Simulation summary

1. wurtzite gallium(III) nitride (space group P6<sub>3</sub>mc), Ge<sub>Ga</sub>–v<sub>Ga</sub>, charge +1, spin 3/2, about C1 symmetry, nucleus: Ga with 4 N at 1.93 to 1.94 Å, 3.89 Å from the atom with the most spin, mean of 3 alike: r²SCAN on HSE06 geometries (remark: the ground state is unsure; the isotropic part lacks core polarization; in a test radical the isotropic part was over 25% off the all-electron value) isotropic ⁶⁹Ga hyperfine coupling a -35.3 MHz, axial ⁶⁹Ga hyperfine coupling b (A∥ = a + 2b) -0.31 MHz